We ran r²SCAN+rVV10 on B₂CrK₂O₆ (space group #166) and found that its ρ is 3.31 g/cc, its cohesive energy is 5.59 eV per atom and its density of states at the Fermi energy is 0.164 per eV per atom.
We ran GGA-PBEsol on La₄P₃ (space group #220) and found that its ρ is 6.16 g/cc and its density of states at the Fermi energy is 0.98 per eV per atom.
When MnO₄RbV (space group #173) is calculated with r²SCAN+U, the ρ is 3.36 g/cc and the formation energy ΔE_cp relative to the most competing phases is -25 meV atom⁻¹.
When La₂MgO₆Re (space group #14) is calculated with r2SCAN meta-GGA, the ρ is 7.69 g/cc, the formation energy ΔE_cp relative to the most competing phases is 59 meV atom⁻¹ and the cohesive energy is 6.41 eV per atom.
We ran r²SCAN+rVV10 on Br₆Li₂NaSc (space group #5) and found that its ρ is 3.56 g/cc, its formation energy ΔE_cp relative to the most competing phases is 4 meV atom⁻¹ and its cohesive energy is 3.58 eV per atom.
We ran r2SCAN meta-GGA on AlLaPt (space group #194) and found that its ρ is 8.56 g/cc, its formation energy ΔE_cp relative to the most competing phases is 93 meV atom⁻¹, its cohesive energy is 5.43 eV per atom and its density of states at the Fermi energy is 0.77 per eV per atom.
We ran r²SCAN+rVV10 on Ag₂CuTe₂Tl (space group #2) and found that its ρ is 8.19 g/cc and its cohesive energy is 3.11 eV per atom.
When Cl₆KMn₂ (space group #121) is calculated with r²SCAN+U, the ρ is 2.63 g/cc, the formation energy ΔE_cp relative to the most competing phases is 62 meV atom⁻¹ and the density of states at the Fermi energy is 0.14 per eV per atom.
We ran r²SCAN+U on Li₆Mn₇O₁₆ (space group #12) and found that its ρ is 3.91 g/cc and its formation energy ΔE_cp relative to the most competing phases is 94 meV atom⁻¹.
We ran r2SCAN meta-GGA on O₁₃Sb₆ (space group #44) and found that its ρ is 5.70 g/cc, its formation energy ΔE_cp relative to the most competing phases is 55 meV atom⁻¹ and its cohesive energy is 4.16 eV per atom.
When BiO₈V₂Y (space group #82) is calculated with r²SCAN+rVV10, the ρ is 6.02 g/cc, the formation energy ΔE_cp relative to the most competing phases is 7 meV atom⁻¹ and the cohesive energy is 6.04 eV per atom.
When SnNH (space group P213) is calculated with vdW-DF3-opt2, the ρ is 5.40 g/cc and the formation energy ΔE_cp relative to the most competing phases is 71 meV atom⁻¹.